Computed values

Compound & Symmetry & Method & Electron mobility averaged over all directions at room temperature [cm²/(V s)] & Basal-plane component of the electron mobility tensor at room temperature [cm²/(V s)] & Electron mobility parallel to c at room temperature [cm²/(V s)] & Hole mobility μ$_h$ at room temperature (averaged over directions) [cm²/(V s)] & in-plane (ab) hole mobility at room temperature [cm²/(V s)] & Hole mobility along the c axis at room temperature [cm²/(V s)] \\
\hline
KScTe2 & P-3m1 & PBEsol on HSE06 bands + SOC & 14.44 & 20.55 & 2.223 & 95.98 & 133.0 & 22.03 \\